Simulation summary

compound; symmetry; system; theory; remark; result
Lu3Fe7Co2; R-3m; -; r²SCAN; -; "maximum magnetic moment on an individual atom 2.68 μB; μ_0M 1.20 T; magnitude of the spin polarisation P at the Fermi energy 49 %; lowest energy among non-FM spin configurations, referenced to FM 99 meV per magnetic atom"
CoPt2Al4; R-3m; wavelength: 633, thickness: 10; PBEsol, for the best-conducting or the mean polarisation; above a zero of ε1 at 2.90 eV that is too damped to count; ħω_p of the lowest plasmon (most conductive polarisation or polarisation average) 18.74 eV